Calculated properties

compound & system & theory & remark & result \\
\hline
unsupported 6-cation-layer (100) slab cleaved from ferroelectric o-Hf$_{0.5}$Zr$_{0.5}$O$_2$ (Pca21) & polar c axis, Hf/Zr ordered in alternate planes, 1 × 2 lateral cell, clean slab, 2 substitutional Sc at Hf sites with 1 vacant O site per 51 Å² cell, dopants in the middle of the slab & r²SCAN on r²SCAN+rVV10 geometries & not checked against measurements; the doped film is only metastable; includes a rearrangement of a face & Sc substitution energy, bixbyite-structure Sc$_2$O$_3$ consumed and monoclinic HfO$_2$ produced 0.585 eV per Sc \\
free-standing (101)-oriented anatase TiO$_2$ film (I41/amd, 6 cation layers thick) & 2×1 in-plane supercell, bare slab, 2 Sc replacing Ti plus 1 O vacancy in a 39 Å² cell, dopants in the film's middle layers & r²SCAN+rVV10 & not checked against measurements & solution energy (taking up bixbyite Sc2O3 and giving off rutile TiO2) 0.995 eV per Sc; absolute change in vacuum-level offset upon doping 0.26 eV \\